Calculations on Gd2CF2 [P-3m1] with GGA-PBEsol yield a heat of formation of -2.4 eV per atom. With SevenNet-0 (machine-learned potential), we obtain for titanium(IV) oxide [No. 87] a heat of formation of -3.1 eV per atom. When TiO2 (rutile, P42/mnm) is measured, the formation enthalpy is -225 kcal/mol (298 K). Calculations on RuWCN [No. 25] with MS2 (remark: doubtful: it includes the strain energy of another functional's geometry) yield a heat of formation of 0.3 eV per atom. Calculations on MnFeNi$_{6}$ [No. 123] with GGA-PBEsol yield a heat of formation of -0.1 eV per atom. With SevenNet-0 (machine-learned potential), we obtain for NaAgS [No. 62] a heat of formation of -0.5 eV per atom. With r²SCAN, we obtain for sodium bismuth disulfide [No. 141] a heat of formation of -0.9 eV per atom. Calculations on niobium diarsenide [No. 12] (starting from the C2 structure) with PET-OMat-S (machine-learned potential) yield a heat of formation of -0.5 eV per atom. Calculations on Zn$_{2}$HfGeO$_{6}$ [No. 146] with MACE-MPA-0 (machine-learned potential) yield a heat of formation of -2.2 eV per atom. Calculations on YCu4Al8 [I4/mmm] with PET-OMat-S (machine-learned potential) yield a heat of formation of -0.3 eV per atom. With GGA-PBE, we obtain for SrMg$_{2}$Al$_{2}$ [No. 8] a heat of formation of -0.1 eV per atom. With MACE-MPA-0 (machine-learned potential), we obtain for LaMoGe3 [P63/mmc] a heat of formation of -0.5 eV per atom. Calculations on CaCuOTe [No. 63] with GGA-PBE yield a heat of formation of -1.2 eV per atom.